Calculated properties

We ran optB88-vdW//rev-vdW-DF2 on HCO adsorbed on Mo(321) precovered with 1.2 C6H6 per nm² (1.67 nm² cell) (remark: the same calculation in rev-vdW-DF2 missed its lab check on clean surfaces; the clean surface's cell may differ in width) and found that its change in adsorption energy relative to the clean surface (positive = weaker binding) is -0.01 eV.
When H2O adsorbed on Ir(211) precovered with 1.6 (MeCp) per nm² (1.82 nm² cell) is calculated with rev-vdW-DF2 (remark: this method missed its lab check on clean surfaces; the clean surface's cell may differ in width), the change in adsorption energy relative to the clean surface (positive = weaker binding) is 0.08 eV.